- Zr3As2 (Pnma), (001) surface, 10.1 Å film: TASK density of states within about 0.2 eV of the Fermi level 0.552 states/eV per atom
- Ru₄Pt₃ (I4/mmm, No. 139): r2SCAN density of states within about 0.2 eV of the Fermi level 0.813 states/eV per atom
- Y₂PdGa (Fm3̄m, No. 225), (110)-oriented surface, 12.4 Å slab: HSE06 density of states within about 0.2 eV of the Fermi level 0.616 states/eV per atom
- Au₃InSb₂ (I4/mmm, No. 139), (001)-oriented surface, 8.6 Å slab: HSE06 density of states within about 0.2 eV of the Fermi level 0.340 states/eV per atom